Relaxed structures from a DFT study of interstitial F near the interface of amorphous Al2O3 on amorphous InGaZnO4

They can include metastable forms and reference structures, such as a clean host or a free molecule. Learned potentials proposed many of the starting structures, and made any amorphous part.

A periodic cell (Al104FGa40In40O316Zn40, net moment 1 μB), relaxed in HSE06:
541
Lattice="11 11 0 -11 11 0 0 0 25.6374" pbc="T T T"
O -3.433 9.455 0.203
O 7.577 9.458 0.212
O 0.261 9.899 0.212
O 0.26 20.9 0.222
Ga -2.699 3.738 0.293
Ga -2.706 14.762 0.305
In 2.582 3.94 0.477
In 2.578 14.931 0.473
O -5.31 7.175 0.624
O 5.7 7.193 0.649
Zn -4.092 11.221 0.643
Zn 6.908 11.22 0.635
Zn -7.46 11.525 0.657
Zn 3.544 11.541 0.669
In -1.604 9.064 1.028
In -1.593 20.064 1.038
O -2.017 5.313 1.058
In -0.047 6.122 1.138
In -7.433 7.506 1.054
In 3.573 7.506 1.051
O 1.384 7.7 1.108
Ga -5.314 16.302 1.064
Ga 5.676 16.295 1.051
O 1.38 18.703 1.1
O -5.173 14.213 1.152
O 5.825 14.207 1.161
O -2.015 16.305 1.156
In -0.047 17.126 1.155
O 3.832 5.388 1.274
O 3.825 16.381 1.267
O -1.93 2.675 1.613
Zn -0.021 2.879 1.61
O -7.661 9.79 1.567
O 3.336 9.798 1.571
O -7.944 13.197 1.621
O 3.046 13.201 1.643
O -1.927 13.664 1.588
Zn -0.02 13.877 1.603
O 0.384 0.949 1.718
O 0.388 11.949 1.7
Zn -9.536 9.636 1.812
Zn 1.457 9.638 1.805
O 0.91 4.466 2.175
O 0.934 15.447 2.186
O -5.228 11.28 2.283
O 5.808 11.266 2.308
O -1.361 7.526 2.502
O 8.813 10.543 2.477
O -2.213 10.561 2.452
Ga -5.27 13.092 2.542
O -1.321 18.529 2.52
Ga 5.81 13.086 2.554
O -4.61 5.543 2.836
Zn -2.551 5.776 2.911
O -4.632 16.533 2.854
O -6.713 7.682 3.049
Ga -0.647 11.286 3.043
Zn -2.548 16.835 3
O 4.268 7.68 3.063
Ga 10.375 11.275 3.079
In -6.711 9.868 3.446
In 4.274 9.859 3.448
Ga -8.184 13.008 3.42
Ga 2.843 13.008 3.442
Zn -2.151 2.839 3.525
O 0.394 9.719 3.467
Zn -2.25 13.838 3.464
O 0.427 20.719 3.487
O 1.037 6.702 3.699
O 1.111 17.72 3.669
O -3.916 13.042 3.805
O 7.161 13.025 3.805
Ga -0.273 7.97 3.93
O 4.607 13.639 3.876
O -6.446 13.67 3.866
Ga 1.466 15.893 3.92
Ga -0.212 18.97 3.934
Ga 1.322 4.857 3.968
Zn 5.037 15.634 3.966
Zn -6.052 15.655 3.953
In -3.634 10.895 4.113
In 7.383 10.879 4.112
O -8.102 11.329 4.093
O 2.907 11.326 4.112
O 1.604 2.988 4.346
O -1.703 4.539 4.254
Zn 2.851 7.109 4.255
In -4.985 7.284 4.255
In 5.986 7.289 4.266
O -4.916 9.313 4.265
Zn 2.916 18.122 4.279
O 6.037 9.345 4.369
O -0.901 12.481 4.406
O 1.684 14.014 4.428
O -1.628 15.428 4.36
O -0.902 1.425 4.484
O 3.271 16.181 4.541
O 3.178 5.18 4.561
O -3.107 17.804 4.914
O -3.103 6.9 5.008
Zn -9.372 10.181 5.042
Zn 1.605 10.153 5.003
O -8.008 8.833 5.124
O 2.973 8.814 5.123
Zn -0.154 14.276 5.333
O 8.724 10.032 5.501
O -2.246 10.14 5.514
Ga -5.275 13.381 5.478
Ga 5.707 13.372 5.5
O -4.915 15.215 5.521
O 6.183 15.174 5.526
Zn 0.131 2.93 5.684
O -0.379 8.13 5.724
O -0.385 19.086 5.719
O -4.764 11.666 5.784
O 0.842 4.902 5.891
O 6.572 11.839 5.923
O 0.924 15.954 5.854
In -2.746 5.016 5.954
In -2.893 15.907 5.959
O 5.064 6.849 6.132
O -5.93 6.85 6.121
F -2.841 13.583 6.28
In 2.775 14.979 6.328
In 2.788 4.045 6.375
In -1.154 11.628 6.414
In -2.349 8.261 6.538
In 9.758 11.504 6.48
In -2.368 19.164 6.51
O 4.131 13.269 6.572
O -6.859 13.358 6.594
Zn 0.272 6.551 6.708
O -10.203 10.717 6.72
O 0.889 10.736 6.716
Zn 0.274 17.538 6.717
In -7.139 8.291 6.939
In 3.857 8.288 6.937
O -1.266 2.571 7.036
Zn 2.788 11.847 7.108
Zn -8.222 11.951 7.111
O -0.509 13.526 7.077
O 1.501 2.524 7.186
O -6.902 10.386 7.306
O 4.186 10.368 7.3
O -1.626 17.266 7.314
Zn -5.373 5.385 7.37
O -1.61 6.337 7.363
O 1.664 13.499 7.429
Zn -5.419 16.453 7.45
O 1.723 7.701 7.612
In -4.615 10.85 7.632
O 1.725 18.703 7.619
In 6.405 10.789 7.658
O -3.556 4.439 7.782
O 7.071 8.772 7.785
O -3.901 8.866 7.812
Ga 0.833 9.324 7.92
O -3.653 15.535 7.872
Ga 0.823 20.32 7.942
O 3.947 4.524 8.027
O 3.991 15.458 7.953
O -2.499 11.542 8.077
O 8.447 11.407 8.154
In -2.981 13.612 8.476
In 8.099 13.556 8.505
O -4.939 12.878 8.63
O 6.096 12.881 8.641
Ga -6.599 13.743 8.555
Ga 4.421 13.705 8.552
O -0.858 9.105 8.657
O -0.85 20.067 8.695
In 0.255 3.011 8.812
Zn -2.426 5.52 9.004
O -6.792 8.33 9.032
O 4.192 8.328 9.035
In 0.305 14.03 9.013
Zn -2.428 16.552 9.004
O -7.657 12.182 9.133
Ga -7.109 10.229 9.187
Ga 3.917 10.214 9.2
O 3.389 12.134 9.16
O -5.087 6.125 9.256
O 5.871 6.153 9.339
O -9.016 9.771 9.371
O 1.986 9.774 9.354
O -0.023 1.098 9.575
O -1.549 3.796 9.625
Zn 2.25 7.606 9.587
In -4.692 8.153 9.627
O -1.595 14.771 9.571
Zn 2.267 18.611 9.585
In 6.307 8.155 9.652
O -5.284 10.385 9.751
O 5.749 10.36 9.772
O 0.004 12.125 9.76
In -1.621 10.933 9.918
O 1.669 3.895 10.022
In 9.383 10.917 9.992
Ga -1.016 7.929 10.149
O 1.758 14.961 10.07
O -2.673 7.071 10.214
Zn -9.318 11.517 10.156
Zn 1.727 11.481 10.224
O -2.656 18.063 10.242
Ga -0.996 18.918 10.189
Ga 4.679 5.304 10.421
O 0.476 6.936 10.392
O -6.477 14.445 10.377
O 4.551 14.453 10.365
Ga 4.728 16.311 10.379
O 0.508 17.941 10.423
Zn -4.872 12.217 10.544
Zn 6.157 12.229 10.544
O -2.925 12.468 10.58
O 8.106 12.501 10.585
O 3.198 6.447 10.798
O 3.238 17.444 10.779
Ga 2.871 3.021 11.192
Ga 2.935 14.041 11.234
O -1.267 9.398 11.302
O -1.251 20.381 11.347
In 1.195 5.332 11.602
In 1.272 16.383 11.64
In -1.797 2.843 11.736
O -8.809 12.418 11.735
In -1.846 13.808 11.731
O 2.218 12.455 11.775
O -7.616 9.367 11.877
O 3.378 9.396 11.874
O -5.531 5.954 12.03
Zn -3.436 6.277 11.971
Ga -6.758 7.54 11.993
Ga 4.219 7.536 12.006
O -5.1 8.511 11.959
O 5.885 8.498 11.974
Zn -3.464 17.269 11.98
O 5.431 5.946 12.071
O -0.092 14.747 12.149
O -5.734 12.218 12.243
O 5.274 12.225 12.232
O -0.052 3.702 12.261
O -2.874 4.519 12.397
Zn -6.014 10.34 12.448
Zn 4.996 10.345 12.443
O -2.886 15.51 12.403
O 2.852 4.269 12.509
O 2.883 15.284 12.551
O -0.864 1.095 12.809
O -0.843 12.169 12.859
Ga 0.957 1.27 13.079
Ga -1.207 8.945 13.094
Ga 0.982 12.318 13.122
Ga -1.207 19.932 13.143
O -2.697 7.758 13.207
O -2.707 18.753 13.228
O 0.546 8.297 13.431
Ga -8.718 9.104 13.355
Ga 2.284 9.14 13.362
O 0.545 19.256 13.45
Zn 4.347 4.897 13.465
O 3.258 7.383 13.536
Zn 4.388 15.938 13.462
O 3.281 18.345 13.526
O 0.61 5.619 13.648
Ga -5.055 13.039 13.702
Ga 5.949 13.044 13.696
O 0.612 16.592 13.685
Ga -4.304 8.444 13.766
Ga 6.682 8.437 13.778
O -3.203 13.197 13.803
O 7.798 13.187 13.788
O -9.466 10.745 13.933
Al -0.019 14.995 13.903
Al 0.067 4.003 14.045
O 1.532 10.781 13.957
O -5.126 14.837 14.031
O 5.891 14.846 14.023
Al -3.231 4.062 14.062
O -4.746 10.192 14.086
O 6.245 10.189 14.088
Al -3.248 15.069 14.074
O 1.029 2.552 14.342
O 1.022 13.658 14.353
O -1.52 9.937 14.585
O 9.496 9.929 14.633
Al 0.66 6.99 14.651
Al 0.649 17.969 14.689
O -1.543 3.829 14.845
In -1.696 12.062 14.817
In 9.308 12.06 14.8
O -1.53 14.879 14.847
O -3.517 5.582 15.044
O -3.538 16.586 15.049
O -7.879 9.229 15.117
O 3.104 9.245 15.134
O -5.241 7.613 15.225
O 5.74 7.615 15.235
Al -7.338 7.511 15.342
Al 3.644 7.518 15.345
O 4.13 5.708 15.362
O -5.673 12.452 15.385
O 5.316 12.457 15.375
O 4.152 16.707 15.374
O -0.792 7.238 15.6
O -0.796 18.23 15.64
Al -9.04 10.439 15.672
Al 1.946 10.45 15.701
Al -4.806 10.934 15.686
Al 6.18 10.938 15.685
Al -5.148 5.69 15.84
O 1.976 6.78 15.76
Al -5.17 16.695 15.844
O 1.992 17.769 15.764
O 3.086 3.413 15.853
O 3.078 14.417 15.87
Al -1.169 8.973 16.039
Al 1.419 2.533 16.093
O 0.68 4.273 16.129
Al 2.457 5.057 16.105
Al -2.348 6.491 16.062
Al 1.393 13.555 16.12
Al 2.492 16.064 16.139
Al -2.366 17.489 16.073
Al -1.16 19.969 16.103
O -3.167 11.303 16.237
O 7.819 11.32 16.226
O -8.746 12.006 16.318
O 2.232 12.026 16.323
O -2.799 8.245 16.373
O 8.189 8.245 16.38
O 0.449 9.676 16.395
O -0.472 12.893 16.417
Al -6.394 13.763 16.425
Al 4.602 13.764 16.426
O 0.704 15.281 16.4
O 0.486 20.655 16.383
O -0.46 1.877 16.455
Al -1.158 3.581 16.663
Al -1.156 14.586 16.682
O -5.456 9.754 16.803
O 5.526 9.758 16.807
O -5.25 15.105 16.788
O 5.764 15.096 16.782
Al -4.478 8.22 16.936
Al 6.509 8.223 16.94
O -2.062 5.143 17.203
O -2.927 13.799 17.229
O 8.092 13.806 17.242
O -2.084 16.137 17.208
O -7.023 7.679 17.301
O 3.956 7.674 17.301
O -4.334 6.393 17.367
O -4.35 17.398 17.371
Al -3.702 4.314 17.625
Al -3.713 15.307 17.63
O -8.261 10.168 17.699
O 2.711 10.173 17.691
Al 4.178 9.322 17.849
Al -3.092 12.152 17.786
Al 7.903 12.155 17.778
O 2.529 5.22 17.872
Al -6.796 9.322 17.853
O -6.698 12.933 17.938
O 4.297 12.929 17.934
O 2.596 16.236 17.901
O 1.543 2.578 18.07
Al 0.964 9.585 18.108
O 1.527 13.55 18.119
Al 0.998 20.581 18.091
Al -8.359 12.058 18.151
Al 2.628 12.062 18.161
Al 2.73 6.885 18.341
Al 2.757 17.9 18.354
O -0.675 3.512 18.5
O -0.72 14.492 18.531
Al 1.119 15.334 18.497
O -0.815 20.089 18.537
Al -0.108 1.791 18.643
Al 1.149 4.31 18.626
O 1.373 7.953 18.576
O -0.811 9.09 18.595
O 6.49 11.539 18.65
O 1.382 18.951 18.578
O -4.26 8.495 18.718
O 6.728 8.496 18.72
O -4.508 11.537 18.654
O 9.331 11.809 18.747
Al -0.108 12.803 18.725
O -10.13 11.204 18.831
O -1.668 11.815 18.765
O 0.091 16.758 18.847
O 0.116 5.75 18.893
O 0.858 11.197 18.872
Al -3.794 6.783 19.149
Al -3.802 17.783 19.148
Al -1.54 5.047 19.212
Al -1.548 16.047 19.216
O -3.535 4.739 19.332
O -2.059 6.828 19.336
Al -0.309 7.436 19.287
O -3.545 15.74 19.336
O -2.068 17.835 19.34
Al -0.311 18.433 19.267
Al -5.879 12.507 19.478
Al 5.118 12.508 19.472
O -6.443 9.353 19.635
O 4.543 9.352 19.63
Al 9.482 10.297 19.643
Al -1.515 10.306 19.669
Al -4.616 9.968 19.796
Al 6.378 9.969 19.79
O 3.463 6.744 19.947
O -7.658 11.882 19.889
O 3.345 11.881 19.889
O 3.473 17.766 19.964
O 1.872 4.248 20.339
O 1.832 15.279 20.307
O 0.449 1.913 20.447
O -5.044 6.388 20.354
O 5.95 6.39 20.358
O 5.985 13.802 20.45
O -3.007 10.178 20.51
O 7.995 10.169 20.497
O 0.435 12.901 20.502
O -5.015 13.803 20.458
Al -6.145 7.767 20.749
Al 4.846 7.768 20.735
Al -10.031 11.198 20.715
O -8.942 9.757 20.842
Al 0.964 11.186 20.752
Al -4.848 15.625 20.789
Al 6.149 15.622 20.781
O -1.231 4.701 20.94
O 2.063 9.752 20.862
Al -7.251 10.46 20.945
Al 3.751 10.467 20.945
O -5.428 11.354 20.884
O 5.573 11.354 20.88
O -1.232 15.713 20.944
O 0.105 7.465 21.011
Al 2.936 16.472 21.026
O 0.109 18.467 20.991
Al 2.95 5.475 21.05
O -0.569 10.366 21.108
O -0.559 21.364 21.074
Al 1.301 14.037 21.447
Al 1.3 3.002 21.466
O -4.793 8.784 21.456
O 6.195 8.791 21.451
O 4.374 4.573 21.634
O 4.361 15.565 21.615
Al 0.059 5.771 21.807
Al 1.66 8.162 21.774
Al -4.401 12.663 21.814
Al 6.595 12.664 21.807
Al 0.066 16.777 21.799
Al 1.663 19.168 21.76
O 3.616 8.241 22.003
O -7.381 8.273 22.002
Al -3.406 9.62 22.134
Al 7.59 9.62 22.123
O 1.836 17.289 22.145
O 1.828 6.276 22.151
O -2.739 13.35 22.25
O 8.258 13.34 22.238
O -3.818 4.846 22.297
O -3.816 15.856 22.306
Al -2.133 4.193 22.383
Al -2.129 15.206 22.388
O -10.008 11.462 22.527
O -8.314 13.454 22.494
O 2.678 13.454 22.48
O 0.44 3.975 22.628
O 0.996 11.433 22.563
O 0.448 14.993 22.631
O -7.142 10.937 22.747
O 3.862 10.938 22.749
Al -0.401 10.225 22.887
Al -6.859 14.361 22.904
Al 4.135 14.36 22.894
Al -0.397 21.234 22.86
O -1.95 9.067 22.996
O 9.054 9.074 22.975
O -4.01 11.105 23.003
O 6.993 11.105 23
O -1.215 5.926 23.083
O -5.393 13.394 23.119
O 5.602 13.392 23.115
O -1.21 16.939 23.081
O 0.753 8.832 23.272
Al -8.541 11.851 23.297
Al 2.465 11.858 23.302
O 0.755 19.847 23.263
O -5.968 6.449 23.579
O 5.037 6.451 23.616
Al -6.858 7.911 23.623
Al 4.149 7.914 23.628
Al -4.427 5.75 23.701
Al -5.655 10.828 23.712
Al 5.348 10.835 23.715
Al -4.417 16.76 23.711
Al -1.718 18.462 23.745
Al -1.722 7.448 23.752
Al -2.306 12.727 23.865
Al 8.692 12.713 23.853
O -1.693 3.532 24.189
O -3.419 7.148 24.182
O -5.641 9.125 24.232
O 5.363 9.131 24.236
O -1.02 11.529 24.182
O 9.985 11.521 24.167
O -1.691 14.55 24.203
O -3.414 18.164 24.182
Al 0.094 3.918 24.317
Al 0.096 14.93 24.317
O -6.94 14.473 24.669
O 4.05 14.465 24.662
O 2.829 8.046 24.755
O 2.825 19.04 24.751
Al 1.039 8.38 25.001
O -8.868 11.526 24.953
O 2.146 11.539 24.962
Al -5.296 13.626 25.009
Al 5.709 13.642 25.006
Al 1.037 19.385 24.997
O -4.318 4.597 25.091
O -4.289 15.63 25.113
O 1 5.114 25.21
O -0.738 7.648 25.219
Al -4.451 8.207 25.174
Al 6.553 8.213 25.182
O -5.817 11.803 25.198
O 5.19 11.808 25.206
O -3.509 12.956 25.166
O 7.499 12.952 25.166
O 0.988 16.122 25.226
O -0.742 18.652 25.218
O 0.559 2.556 25.324
O 0.573 13.566 25.318
Al 0.426 0.731 25.484
Al 0.432 11.735 25.474
